Simulation summary

According to r²SCAN, (111) cleavage through a layer of substitutional Ge on Si sites in Si (Fd-3m) (germanium sheet concentration 7.8/nm², equivalent to 1 in each primitive planar cell, neutral supercell, split at an interlayer distance of 2.36 Å) has a normal traction Tn at rigid opening δ = 0.25 Å of 16.0 GPa, a normal traction Tn at rigid opening δ = 0.45 Å of 20.2 GPa, a normal traction Tn at rigid opening δ = 0.6 Å of 20.8 GPa, a normal traction Tn at rigid opening δ = 0.65 Å of 20.8 GPa, a normal traction Tn at rigid opening δ = 0.9 Å of 19.3 GPa and a normal traction Tn at rigid opening δ = 1.4 Å of 12.5 GPa. At the rev-vdW-DF2//r2SCAN+rVV10 level, the etch step (*Ge)2(*SiH)Ge• + Br2(g) → (*Ge)2(*SiH)GeBr + Br(g) (the dangling bond taking Br from Br2) on H-terminated Si0.5Ge0.5(100)-(2×1) with one H per dimer atom (lateral cell size: 1.22 nm²) (remark: r2SCAN+rVV10 missed its lab check on barriers; a higher saddle may lie on the way; no saddle was found; one random arrangement of the alloy; other bonds change too; semilocal DFT tends to lower or remove radicals' barriers; the by-product is still bonded) shows an overall activation energy (maximum energy rise from any state to any later state, desorption included) of 1.30 eV.